Calculated properties

At the rev-vdW-DF2 level, adsorbed Al(CH3)I2 → adsorbed Al(CH3)I + adsorbed I on θ-CuAl2(101) with Al/Cu termination (remark: this method missed its lab check; the saddle has no imaginary mode on a rigid slab; the saddle is mainly another motion than the bond's breaking) shows an activation energy from the adsorbed reactant of 0.00 eV and an ETS − E(gas-phase reactant) of -1.68 eV.

According to optB88-vdW//rev-vdW-DF2, the reaction CH3CH2OH* → CH3CH2O* + H* on Mo(110) precovered with 1.7 PhEt per nm² (1.75 nm² cell, PhEt: ethylbenzene) (remark: the same calculation in rev-vdW-DF2 missed its lab check on clean surfaces' barriers; the search may have missed a lower arrangement of the layer) has an activation energy from the adsorbed reactant of 0.18 eV and a reverse activation barrier from the separately adsorbed products of 1.81 eV.

According to rev-vdW-DF2, the reaction Al(CH3)2Cl* → Al(CH3)Cl* + CH3* on the Al/Rh termination of RhAl(110) precovered by CH2CHCH2 at 3.0 per nm² (in-plane cell area 1.01 nm²) (remark: this method missed its lab check on clean surfaces' barriers; the barrier may be too high, as the path starts above the reactants' lowest state) has an activation energy from the adsorbed reactant of 0.90 eV, an ETS − E(gas-phase reactant) of -0.57 eV and a ΔETS relative to the clean surface (gas-phase reference for both) of 1.05 eV.

At the optB88-vdW//rev-vdW-DF2 level, *CH2CHCHCH2 → *CH2CHCHCH + *H over Rh(100) (remark: the same calculation in rev-vdW-DF2 missed its lab check) shows an activation energy from the adsorbed reactant of 0.60 eV and an ETS − E(gas-phase reactant) of -2.03 eV.

According to optB88-vdW//rev-vdW-DF2, the reaction AlH2(CH3)* → AlH(CH3)* + H* on Al-terminated D023-ZrAl3(110) (remark: the same calculation in rev-vdW-DF2 missed its lab check) has an activation energy from the adsorbed reactant of 0.37 eV and an ETS − E(gas-phase reactant) of -1.79 eV.

At the r2SCAN+rVV10//rev-vdW-DF2 level, the reaction Sc(acac)3* → Sc(CH3C(O)CHC(CH2)O)(acac)2* + H* on Al/Sc-terminated Al3Sc(111) precovered with 15.3 Al per nm² (2.03 nm² cell, acac: acetylacetonate) (remark: the same calculation in rev-vdW-DF2 missed its lab check on clean surfaces' barriers; the surface itself rearranges; an adsorbed state may be short-lived; the layer rearranges into a higher form than its reference, and a lower one may exist) shows an activation energy from the adsorbed reactant of 1.10 eV.

At the optB88-vdW//rev-vdW-DF2 level, SiH4(ads) → SiH3(ads) + H(ads) on acetylacetonate-covered Ir(211) (1.6 ligands/nm²) (1.82 nm² cell, acac: acetylacetonate) (remark: the same calculation in rev-vdW-DF2 missed its lab check on clean surfaces' barriers; the layer rearranges into a lower form than its reference; it may split as it lands; the layer has a lower arrangement that the search missed; counts from the reactant's rearranged layer; the search may have missed a lower arrangement of the layer; the saddle is mainly another motion than the bond's breaking; further bonds break past the saddle) shows an activation energy from the adsorbed reactant of 0.45 eV.

At the rev-vdW-DF2 level, the reaction AlH(CH3)2* → AlH(CH3)* + CH3* on Al-terminated RuAl(100) precovered with 1.9 dmbd per nm² (1.61 nm² cell, dmbd: 2,3-dimethylbutadiene) (remark: this method missed its lab check on clean surfaces' barriers) shows an activation energy from the adsorbed reactant of 0.83 eV and an ETS − E(gas-phase reactant) of -0.94 eV.